DFT results

* OH-terminated amorphous Al2O3 (7.2 OH nm⁻²), H2 adsorbed on a full inhibitor layer of aniline (bound by aniline + OH* → C6H6N* + H2O; 4.5 per nm²), 1.11 nm² cell, gas at 10 Pa: transition-state theory on rev-vdW-DF2//r2SCAN+rVV10 (remark: r2SCAN+rVV10 missed its lab check on layers' densities and losses; one patch of a glass that a learned potential made; the slab has a lower form) log10 of the equilibrium site occupancy (fraction of sites) by the intact molecule at 250 °C, neglecting reactions -9.1
* bare W(110), tricarbonyl(cycloheptatriene)molybdenum adsorbed on a full inhibitor layer of 3-hexyne (bound by hexyne → C6H9* + ½ H2; 3.4 per nm²), 1.48 nm² cell, gas at 10 Pa: transition-state theory on optB88-vdW//r2SCAN+rVV10 (remark: not checked against measurements; with estimated vibrations) log10 of the equilibrium site occupancy (fraction of sites) by the intact molecule at 250 °C, neglecting reactions -7.7
* bare Ru(0001) slab, CF3C2H4SH adsorbed, 1.01 nm² cell, gas at 10 Pa: transition-state theory on optB88-vdW//r2SCAN+rVV10 (remark: not checked against measurements) log10 of the equilibrium site occupancy (fraction of sites) by the intact molecule at 250 °C, neglecting reactions -0.1
* OH-terminated amorphous SiO2 (4.1 OH nm⁻²), bis(dimethylamino)dimethylsilane adsorbed, 1.45 nm² cell, gas at 10 Pa: transition-state theory on ωB97M-V//r2SCAN+rVV10 (remark: not checked against measurements; one patch of a glass that a learned potential made; the slab has a lower form) log10 of the equilibrium site occupancy (fraction of sites) by the intact molecule at 250 °C, neglecting reactions -5.0
* a-Si3N4 with 4.3 NH2/nm² and 4.3 NH/nm², MoO2Cl2 adsorbed on a full inhibitor layer of acetylacetone (enol) (bound by Hacac + NH2* → C5H7O2* + NH3; 3.4 per nm²), less one molecule per cell,, 1.16 nm² cell, gas at 10 Pa: transition-state theory on HSE06-D3(BJ)//r2SCAN+rVV10 (remark: not checked against measurements; one patch of a glass that a learned potential made; the slab has a lower form; with estimated vibrations) log10 of the equilibrium site occupancy (fraction of sites) by the intact molecule at 400 °C, neglecting reactions -7.2
* OH-terminated amorphous HfO2 (6.7 OH nm⁻²), tetrakis(tert-butoxo)hafnium adsorbed on a full inhibitor layer of butylphosphonic acid (bound by BuPO3H2 + OH* → PC4H10O3* + H2O; 3.3 per nm²), 1.19 nm² cell, gas at 10 Pa: transition-state theory on r2SCAN+rVV10 (remark: not checked against measurements; crowded by its periodic images; one patch of a glass that a learned potential made; with estimated vibrations) log10 of the equilibrium site occupancy (fraction of sites) by the intact molecule at 250 °C, neglecting reactions -8.2
* H/Si(100)-(2×1) at one H per dimer atom, (benzene)(1,3-cyclohexadiene)ruthenium adsorbed, 1.18 nm² cell, gas at 10 Pa: transition-state theory on optB88-vdW//r2SCAN+rVV10 (remark: not checked against measurements) log10 of the equilibrium site occupancy (fraction of sites) by the intact molecule at 250 °C, neglecting reactions -7.0
* bare Cu(111) slab, HfI4 adsorbed on a full inhibitor layer of acetylacetone (enol) (bound by Hacac → C5H7O2* + ½ H2; 2.7 per nm²), less one molecule per cell,, 1.48 nm² cell, gas at 10 Pa: transition-state theory on optB88-vdW//r2SCAN+rVV10 (remark: not checked against measurements; the inhibitors move aside, over an unknown barrier; with estimated vibrations) log10 of the equilibrium site occupancy (fraction of sites) by the intact molecule at 250 °C, neglecting reactions 0.0